DFT results

Within DFT-r2SCAN, MgCrPd14 (P4/mmm) is found to have a formation enthalpy of -0.16 eV per atom.

Within DFT-r2SCAN, GaSbF6 (C2/m) is found to have an electron occupation of the 4s subshell per gallium atom of 0.4, a centre of gravity of the occupied Ga 4s states with respect to the top of the valence band of -7.24 eV, an electron occupation of the 4p subshell per gallium atom of 0.6, a centre of gravity of the occupied Ga 4p states with respect to the top of the valence band of -5.09 eV, an electron occupation of the 5s subshell per antimony atom of 1.8 and a centre of gravity of the occupied Sb 5s states with respect to the top of the valence band of -5.36 eV.

Within r²SCAN+rVV10, Ag(O2)2F (C2/m) is found to have a ΔE to next VB (same spin) of 0.78 eV.

MnNiIr2 (P4/mmm) was studied in DFT-r2SCAN, where its calculated band gap equals 0.00 eV.

La4Ni3Ru (Pmm2) was studied in DFT-r2SCAN, where its plasma frequency ωp equals 3.45 eV, its root-mean-square Fermi velocity equals 3.82 ×10⁵ m/s, its λ × ρ0 equals 16.5 ×10⁻¹⁶ Ω m², its smallest principal plasma frequency equals 2.28 eV, its maximum plasma frequency equals 3.95 eV and its ρλ along the most favorable axis equals 13.0 ×10⁻¹⁶ Ω m².

Cs2BrClF8 (Immm) was studied in DFT-r2SCAN, where its Br quadrupolar coupling magnitude equals 1165 MHz, its highest ν_NQR(Br) equals 582 MHz, its Cl-site Vzz equals -75.4 ×10²¹ V/m², its EFG asymmetry parameter η at the Cl site equals 0.00, its Cl quadrupolar coupling magnitude equals 149 MHz and its highest ν_NQR(Cl) equals 74.5 MHz.

Ti2Pd4Pt (C2/m) was studied in DFT-r2SCAN, where its electron occupation of the 3d subshell per titanium atom equals 2.7, its occupied Ti 3d band centre relative to EF equals -2.26 eV, its electron occupation of the 4d subshell per palladium atom equals 9.2, its occupied Pd 4d band centre relative to EF equals -3.20 eV, its electron occupation of the 5d subshell per platinum atom equals 9.0 and its occupied Pt 5d band centre relative to EF equals -3.66 eV.

Within DFT-HSE06, KTl2UBr6 (R3) is found to have a calculated minimum direct band gap of 3.07 eV.